dissociative ionization of gaseous Ir(SiH3)(CO)3 by electron impact to give Ir(SiH3)(CO)2 + CO⁺ + 2 e⁻ by CCSD(T)//ωB97X-D3(BJ) (remark: not checked against measurements) -> minimum energy thermochemically required for the reaction at 0 K 15.60 eV
the gas-phase dissociative electron attachment e⁻ + AlMe3(PH3) → AlMe3⁻ + PH3 by r2SCAN-D4//ωB97X-D3(BJ) (remark: not checked against measurements) -> minimum energy thermochemically required for the reaction at 0 K 0.39 eV
gas-phase dissociative electron attachment e⁻ + n-C5H12 → CH3CHCH2CH2CH3⁻ + H, parent molecule: pentane by r2SCAN-D4//ωB97X-D3(BJ) (remark: not checked against measurements) -> minimum energy thermochemically required for the reaction at 0 K 4.20 eV
the gas-phase ion-pair formation e⁻ + TiO → Ti⁺ + O⁻ + e⁻ by B2GP-PLYP-D3(BJ)//ωB97X-D3(BJ) (remark: not checked against measurements) -> minimum energy thermochemically required for the reaction at 0 K 12.30 eV
gas-phase dissociative electron attachment e⁻ + MeOH → CH3 + OH⁻, parent molecule: methanol by r2SCAN-D4//ωB97X-D3(BJ) (remark: not checked against measurements) -> minimum energy thermochemically required for the reaction at 0 K 2.00 eV
I⁻ formation from gaseous RhOI2 by electron-induced ion-pair dissociation, leaving RhOI⁺ by CCSD(T)//ωB97X-D3(BJ) (remark: not checked against measurements; some of this molecule's thresholds have a large triples correction; a ground state's spin is unsure) -> minimum energy thermochemically required for the reaction at 0 K 8.22 eV
electron-induced dipolar dissociation (DD) of an isolated NbH molecule into Nb⁺ and H⁻ by CCSD(T)//ωB97X-D3(BJ) (remark: not checked against measurements; an atom's spin-orbit lowering may be too small) -> minimum energy thermochemically required for the reaction at 0 K 8.73 eV
dissociative electron capture by gaseous FeH2(CO) to give FeH(CO)⁻ and atomic hydrogen by r2SCAN-D4//ωB97X-D3(BJ) (remark: not checked against measurements; a ground state's spin is unsure) -> minimum energy thermochemically required for the reaction at 0 K 0.70 eV